compound & space group & case & functional & remark & result \\
\hline
NaSnP & P63mc & +3% biaxial strain in the (10-10) plane & GGA-PBE & doubtful & hole effective mass (harmonic mean over directions) 0.482 m0 \\
MgGeO2 & P4mm & at 1.5 GPa & GGA-PBE & - & hole effective mass (harmonic mean over directions) 1.125 m0 \\
Zn4GeSiO8 & I-4 & -1% uniaxial strain along [110] & r2SCAN meta-GGA & doubtful & hole effective mass (harmonic mean over directions) 3.025 m0 \\
ordered Mg0.2Cd0.8Se0.6Te0.4 & R3m & - & GGA-PBEsol & doubtful: the gap is so narrow that the bands may be inverted & hole effective mass (harmonic mean over directions) 0.175 m0 \\
ordered PbS0.5Se0.5 & - & two-dimensional crystal & GGA-PBE & doubtful & hole effective mass (harmonic mean over directions) 0.206 m0 \\
Ag2TaNbO6 & R3 & - & GGA-PBE & - & hole effective mass (harmonic mean over directions) 1.807 m0 \\
Zn6S2Se3Te & P3m1 & - & GGA-PBEsol & doubtful: the gap is so narrow that the bands may be inverted & hole effective mass (harmonic mean over directions) 0.270 m0 \\
HfZr3O8 & Amm2 & -1% biaxial strain in the (001) plane & GGA-PBEsol & doubtful & hole effective mass (harmonic mean over directions) 1.201 m0 \\
BeSO4 & I-4 & - & GGA-PBEsol & doubtful & hole effective mass (harmonic mean over directions) 4.757 m0 \\
Ga2AlN3 (gallium aluminum nitride) & P6_3mc & [0001], [11-20] shear strain component = +3.38% & r2SCAN meta-GGA & - & hole effective mass (harmonic mean over directions) 0.571 m0; strain energy Es 4.060 meV per atom; shear stress τ 3.395 GPa \\
KInP2S7 & C2 & - & GGA-PBEsol & doubtful & hole effective mass (harmonic mean over directions) 1.071 m0 \\
TiSi3O8 & C2 & - & GGA-PBE & doubtful & hole effective mass (harmonic mean over directions) 2.453 m0 \\
GaAl2PAs2 & Cm & ε_biax = -0.75% in the (001) plane & GGA-PBE & - & hole effective mass (harmonic mean over directions) 0.222 m0; strain energy Es 1.119 meV per atom; average in-plane stress (tensile positive) -1.015 GPa \\
KNbCl6 (potassium niobium chloride) & F-43m & - & revPBE & doubtful & hole effective mass (harmonic mean over directions) 1.672 m0 \\
InBPSb & R3m & - & GGA-PBE & - & hole effective mass (harmonic mean over directions) 0.130 m0; Hill-averaged shear modulus GH 44.33 GPa; Hill-averaged Young's modulus 109.5 GPa; elastic constant C11 130.0 GPa; elastic constant C12 34.97 GPa \\
ordered KCl0.6Br0.4 & R-3m & [0001], [11-20] shear strain component = +3.6% & GGA-PBEsol & - & hole effective mass (harmonic mean over directions) 2.071 m0; strain energy Es 1.784 meV per atom; shear stress τ 0.493 GPa \\
InAlAsP & Pmm2 & -2% biaxial strain in the (001) plane & GGA-PBEsol & - & hole effective mass (harmonic mean over directions) 0.183 m0; strain energy Es 6.373 meV per atom; average in-plane stress (tensile positive) -2.094 GPa \\
YSc2In2N5 (yttrium scandium indium nitride) & R3m & ε_biax = +3% in the (0001) plane & GGA-PBE & - & hole effective mass (harmonic mean over directions) 0.617 m0; strain energy Es 26.01 meV per atom; average in-plane stress (tensile positive) 10.54 GPa \\
BaPbZrHfO6 & P4mm & pressure: 5 GPa & r2SCAN+rVV10 & doubtful & hole effective mass (harmonic mean over directions) 1.668 m0 \\
HgSeWO6 & P-42_1m & - & GGA-PBE & - & hole effective mass (harmonic mean over directions) 1.732 m0 \\
Al3BN4 & Pm & - & GGA-PBE & - & hole effective mass (harmonic mean over directions) 0.833 m0 \\
Cs3NbO8 & I-42m & - & GGA-PBEsol & doubtful & hole effective mass (harmonic mean over directions) 4.745 m0 \\
ordered LiTa0.5Nb0.5O3 & C2 & uniaxial strain ε = +2% along [001] & PW91 & doubtful & hole effective mass (harmonic mean over directions) 1.540 m0 \\
rhombohedral perovskite HgTiO3 & R-3c & uniaxial strain ε = +2% along [1-100] & mBJ & doubtful & hole effective mass (harmonic mean over directions) 4.629 m0 \\
YLaAl2O6 (yttrium lanthanum aluminum oxide) & P-3m1 & - & GGA-PBE & - & hole effective mass (harmonic mean over directions) 1.742 m0 \\
ordered Hf0.25Ti0.75O2 & Cm & ε_biax = -1.5% in the (001) plane & GFN1-xTB (tight binding) & doubtful & hole effective mass (harmonic mean over directions) 3.420 m0 \\
ordered SnS1.6Se0.4 & P3m1 & - & DFT-LDA & - & hole effective mass (harmonic mean over directions) 0.560 m0 \\
ordered PbZnS1.5Se0.5 & P3m1 & - & DFT-LDA & - & hole effective mass (harmonic mean over directions) 0.720 m0 \\
GaBO2Te & Cc & - & GGA-PBEsol & - & hole effective mass (harmonic mean over directions) 0.406 m0 \\
TiGeO4 & Pmmm & - & WC & - & hole effective mass (harmonic mean over directions) 1.625 m0 \\
ZrTiO4 & Cm & +2% biaxial strain in the (001) plane & GGA-PBEsol & - & hole effective mass (harmonic mean over directions) 1.536 m0; strain energy Es 6.906 meV per atom; average in-plane stress (tensile positive) 4.361 GPa \\
ScCu2GaO4 (scandium copper gallium oxide) & P-3m1 & - & DFT-LDA & doubtful & hole effective mass (harmonic mean over directions) 1.203 m0 \\